Calculated properties

intermetallic CuCd in Pm-3m, (001)-plane biaxial strain: +1.5%, cell clamped out of plane by DFT-r2SCAN (remark: without LO-TO splitting) → highest-frequency Γ mode without LO–TO splitting 152 cm^-1
Sn2Ge5Si in I-42m, (001) biaxial strain, ε = -2% by DFT-PBEsol → cell volume per atom 24.6 Å3/atom
intermetallic Li2PdGa in F-43m by optB88-vdW → softest optical mode frequency at q = 0 (negative if unstable) 138.2 cm^-1
Al2PBr in R-3m, 2 GPa by DFT (LDA) → computed electronic band gap 0.00 eV
indium gallium aluminum nitride (In3GaAl2N6) in P3m1 by PET-OMat-S (machine-learned potential) → heat of formation -0.45 eV/atom
tin germanide (SnGe7) in Amm2, under uniaxial strain of -1% in the [100] direction by DFT-PBEsol → average DOS within approximately ±0.2 eV of the Fermi level 0.051 states/eV per atom, E_strain 0.809 meV per atom, uniaxial stress σ (positive in tension) -0.938 GPa
NiCuAl in P3m1 by DFT-PBEsol → cell volume per atom 12.0 Å3/atom
Gd2GeSi in Amm2, (001) biaxial strain, ε = +0.8% by PET-OMat-S (machine-learned potential) → cell volume per atom 23.5 Å3/atom